Calculated properties

When AgCu2GaTe4 (I-42m) is calculated with MACE-MPA-0 (machine-learned potential), the formation energy per atom is -0.18 eV per atom.

When OsCuO3 (R-3) is calculated with optPBE-vdW (remark: doubtful: it relaxed to a cell whose proportions differ from the given one's by over 8%), the formation energy per atom is -0.84 eV per atom.